Compound	Space group	System	Functional	Result
MoCuAl2	P4/mmm	neutral Mo vacancy, 32-atom cell	HSE06	density of electronic states g(E) within roughly 0.4 eV on either side of the Fermi level 0.249 states/eV per atom; spin polarization P close to the Fermi level 21.16 %; largest local magnetic moment (spin contribution) 0.686 Bohr magnetons
manganese nickel fluoride MnNiF₆	R3̄	(112̄0) slab, 4.9-Å-thick slab	r2SCAN	magnetization M 0.62 μB per atom
In₅NP₄	Cm	-	r2SCAN	lattice constant a 7.024 Å; b 4.056 Å; c-axis lattice parameter 16.75 Å
Ca-Ni-In compound CaNi₂In₂	I4/mmm	(100) slab, 8.6-Å-thick slab	HISS	computed electronic band gap 0.00 eV
Ca-In compound Ca₅In	P4/mmm	neutral Ca vacancy (site 3 of 3), Ca-rich case, periodic cell with 24 atoms	r2SCAN	formation energy 1.25 eV
AgCuGeSe₃	Cc	(010) slab, 6.0-Å-thick slab	HISS	conduction band minimum below the vacuum level 5.55 eV
Y6MnSn2	P-62m	-	PBEsol	single-crystal elastic constant C13 47.63 GPa; single-crystal elastic constant C33 68.73 GPa; single-crystal elastic constant C44 40.44 GPa; largest local magnetic moment (spin contribution) 2.550 Bohr magnetons; Voigt-Reuss-Hill Poisson ratio ν_VRH 0.277; polycrystalline longitudinal sound velocity 4.116 km/s
Ag₂S₃Te	Cc	(010) slab, 11.4-Å-thick slab	HSE06	computed electronic band gap 2.52 eV